{"formula": "Bi_6/β-Si3N4(0001) (bare surface)", "case": "unreacted with the surface", "xc": "HSE06+D3(BJ)//r2SCAN+rVV10", "remark": "the same calculation in r2SCAN+rVV10 missed its lab check; a larger cell may hold a lower, longer shape; the surface is metastable, as it has a lower form", "ΔE(upright or heaped − flat-lying) [eV]": 1.81}